According to r2SCAN+rVV10, a Cl atom (bonded to 2 In of the surface) of reacted HCl (split into Cl (on In) and H (on O)) on clean In2O3(111) (bixbyite, space group Ia-3) (coverage 0.56 × 10¹⁴ cm⁻²) (remark: other products may be lower) has a shortest adsorbate–surface Cl–In distance of 2.65 Å, a maximum Cl–In bond distance to the substrate of 2.80 Å and a z coordinate relative to the highest non-hydrogen atom of the slab without adsorbate of 0.8 Å.